DFT results

Within vdW-DF-C09, the lanthanum cadmium silver silicide LaCdAg3Si2 (space group Amm2) (remark: doubtful: it includes the strain energy of another functional's geometry) is found to have a formation enthalpy of -0.35 eV atom⁻¹. Ca3O8P2 (space group Cmce) was studied in PBEsol, where its formation enthalpy equals -2.87 eV atom⁻¹. Measurements on Ca3O8P2 (β, R3c) find a formation enthalpy of -3.2853 eV/atom (single crystal, 298 K). Within PET-OMat-S (machine-learned potential), the cobalt platinum zirconium silicide CoPtZrSi2 (space group F222) is found to have a formation enthalpy of -0.84 eV atom⁻¹. Within PET-MAD-S 1.6 (machine-learned potential), MoPb3S6Se2 (space group C2/m) is found to have a formation enthalpy of -0.28 eV atom⁻¹. Within PET-OMat-S (machine-learned potential), MnNi5Fe2 (space group I4/mmm) is found to have a formation enthalpy of -0.08 eV atom⁻¹. Within r²SCAN, the Mn-Co compound Mn3Co13 (space group Cmm2) (remark: doubtful: it includes the strain energy of another functional's geometry) is found to have a formation enthalpy of 0.19 eV atom⁻¹. C10H12Sb2O4 (space group P-1) was studied in rVV10, where its formation enthalpy equals -0.23 eV atom⁻¹. the silver scandium aluminum oxide Ag2ScAlO4 (space group R-3m) was studied in SevenNet-l3i5 (machine-learned potential), where its formation enthalpy equals -2.06 eV atom⁻¹. Within BEEF-vdW, Ge4SSe6Te (space group P3m1) (remark: doubtful: it includes the strain energy of another functional's geometry) is found to have a formation enthalpy of -0.06 eV atom⁻¹. Within r²SCAN, Ca3MgMo4O16 (space group C2) is found to have a formation enthalpy of -2.66 eV atom⁻¹. the sodium barium tantalum oxide NaBa4Ta3O12 (space group Im-3m) was studied in MACE-MPA-0 (machine-learned potential), where its formation enthalpy equals -3.04 eV atom⁻¹. Within HSE06, WNi3 (space group Pm-3n) is found to have a formation enthalpy of 0.05 eV atom⁻¹.